Calculated properties

Q: What does RPBE ΔSCF on r²SCAN+rVV10 geometries give for a surface Mo atom (bonded to 10 Mo, and to O of the adsorbate; 0.1 Å above the adsorbate-free surface's top heavy atom; one of 2 alike) beside intact adsorbed butanal on clean Mo(110) (0.89 nm⁻² coverage) (remark: its lab check passed, but had no case like this)?
A: The Fermi-referenced Mo 3d5/2 XPS binding energy calibrated to a single measured peak is 227.84 eV and the Mo 3d5/2 CLS relative to the substrate component is -0.05 eV.